Computed values

reaction Ru(EtCp)2* + O* → Ru(cyclo[C(CH2CH3)CCHCHCH])(EtCp)* + OH* on Ru(10-15) precovered with 5.9 O per nm², lateral cell area: 1.69 nm² | harmonic transition-state theory on rev-vdW-DF2 (remark: this method missed its lab check on clean surfaces' barriers; the layer rearranges into a higher form than its reference, and a lower one may exist; an adsorbate's ring lies on the surface, and has nearly left its metal; an adsorbed state may be short-lived; the search may have missed a lower arrangement of the layer; may be too fast, as any rise to the separated fragments isn't counted) | lg(k_f/s⁻¹) at 200 °C, site-normalised, unit coverages: -2.4 | lg(k_f/s⁻¹) at 300 °C, site-normalised, unit coverages: 0.2 | lg(k_f/s⁻¹) at 400 °C, site-normalised, unit coverages: 2.1
amorphous form of Ga2O3, Ga atom (bonded to 4 O; 3.89 Å from the defect) at interstitial H (charge -1; as a hydroxyl; nearest metals Ga at 2.4 Å, Ga at 2.6 Å, Ga at 2.8 Å, Ga at 2.8 Å and Ga at 2.9 Å) | HSE06 on r2SCAN geometries (remark: such values missed their lab check; a learned potential made the glass; metals trap two of the electrons) | ⁷¹Ga quadrupole coupling C_Q (eQV_zz/h): -21.3 MHz
RuSi (Pm-3m), Pt migration by the interstitial mechanism | PBEsol on r2SCAN geometries (remark: not checked against measurements) | activation energy for migration in three dimensions: 0.54 eV | solution energy at the highest saddle point, relative to bulk Pt: 8.29 eV | energy of the true interstitial relative to the lowest-energy configuration, in which it occupies a host site: 0.26 eV | direct interstitial hopping barrier (no intermediate substitutional configuration): 0.29 eV
clean Si(111)-(2×2) adatom reconstruction, reaction PH2C(CH3)3(g) → PHC(CH3)3* + H* (dissociative adsorption; PHC(CH3)3 goes to the Si rest atom and H to the Si adatom) at an adatom and the nearest rest atom (bare Si and bare Si), lateral cell area of 1.54 nm² | r2SCAN+rVV10 (remark: not checked against measurements) | reaction energy with the separated reactants as the zero of energy, to the product: -2.09 eV
In dangling bond (backed by two P and one O) with Si in place of the In near the interface of HfO2 on In-terminated InP(001), depth 1.0 Å in InP from interface 2, between its lower cation-terminated (001) face and HfO2 | HSE06 hybrid DFT (remark: one site in one model; shallow levels aren't counted) | defect charge q stable over the whole InP bandgap: 2 e
rutile titanium(IV) oxide, Mo at the Ti position (Mo(Ti)), total magnetization (μB): 1 for q = +1, 2 for q = 0 | HSE06 hybrid DFT (remark: depends on the cell's size; such energies were too low in their lab check) | vertical photoionisation energy for electron release from charge state 0: 1.79 eV
N diffusion along the coincidence interface of Ru(0001) with Ti(0001), 16:13 surface unit cells, twist angle 13.9°, in-plane strain in Ti of 2.2% and 2.2% | RPBE (remark: the same calculation in r2SCAN missed its lab check; an idealized interface) | energy difference between substitutional N and the most stable state of N there: 2.21 eV
monoclinic zirconium(IV) oxide, Y at the Zr position adjacent to Al at the Zr position (Y(Zr)–Al(Zr)), charge -2, atom: Al with 6 O at 1.87 to 2.11 Å, part of the defect | HSE06 ΔSCF on r2SCAN geometries (remark: such values missed their lab check, which had only other elements) | ΔE_B(Al 2p) relative to Al_Zr (q = -1): -0.35 eV
the reaction TaH(Cp)* → TaH* + (Cp)* on N-terminated ε-TaN(10-11) | optB88-vdW//rev-vdW-DF2 (remark: the same calculation in rev-vdW-DF2 missed its lab check; a much lower path may exist; only an estimate, as no saddle converged) | activation energy (E_a) relative to the adsorbed reactant state: 2.12 eV
an interstitial O2 molecule in amorphous In-Ga-Zn oxide (In:Ga:Zn = 2:1:1), at a site beside a void where it rests at charge 0 as a triplet O2 molecule, with O bonded to In at 2.56 Å, and O bonded to no metal | DD-PBE0 (remark: a learned potential made the glass; not checked against measurements, and a related check on crystals missed; one site in one model) | (0/2−) charge transition level below the CBM: 1.01 eV | (0/−) charge transition level below the CBM: 1.16 eV | (−/2−) charge transition level below the CBM: 0.85 eV
monoclinic HfO2 (P21/c), Nb on Hf's site next to interstitial O, in its lowest form at each charge | HSE06 hybrid DFT (remark: not checked against measurements) | relaxation volume in charge state -2 with the Fermi level at the valence band maximum: 0.8 Å³ | relaxation volume for q = -2, E_F at the CBM: 0.7 Å³
diffusion of the pair of substitutional Ru and a vacancy on Ni sites along the (110) twin boundary in MnP-type NiSi | DFT (PBEsol) (remark: not checked against measurements) | E_m along [001]: 2.39 eV | E_m along [1-10]: 2.39 eV | lowest-direction migration energy relative to bulk: -0.42 eV | migration barrier in the easiest direction minus the bulk's, plus the segregation energy: -0.95 eV
cobalt disilicide (CoSi2) (Fm-3m, No. 225), V_Co–H complex, hydrogen absorbed from gaseous H2 at a site bordered by 2 Si, counting the cost of creating the vacancy by moving one Co to its elemental phase | r2SCAN meta-GGA (remark: not checked against measurements) | solution energy without ZPE correction: 2.61 eV | solution energy E_sol including zero-point energy: 2.63 eV
reaction HfH(cyclo[CCHCHCHCH])Cl* → Hf(cyclo[CCHCHCHCH])Cl* + H* on Hf/N-terminated HfN(100) | harmonic transition-state theory on rev-vdW-DF2 (remark: this method missed its lab check on barriers) | log10 of the forward rate constant in s⁻¹ at 200 °C: 1.8 | log10 of the forward rate constant in s⁻¹ at 300 °C: 3.8 | log10 of the forward rate constant in s⁻¹ at 400 °C: 5.2 | log10 of the site-normalized backward rate constant in s⁻¹ at unit coverages, 300 °C: 9.6
aluminium nitride (AlN), W at the Al position (W(Al)), charge 0, spin 3/2, about Cs symmetry, nucleus: Al with 4 N at 1.88 to 1.89 Å, 3.23 Å from the atom with the most spin | PBEsol on HSE06 geometries (remark: the ground state is unsure) | ²⁷Al quadrupolar coupling constant: 2.49 MHz | Voronoi spin population of the atom: 0.022 electrons
interstitial H in amorphous In2O3 (in cells of 150 atoms) | r2SCAN meta-GGA (remark: a learned potential made the glass; not checked against measurements; leaves out levels buried in the valence band; some of its traps are shallow in r2SCAN, and may ionise in a larger cell) | standard deviation over sites of the occupied Kohn-Sham defect level, charge -1, hydroxyl beside two trapped electrons: 0.21 eV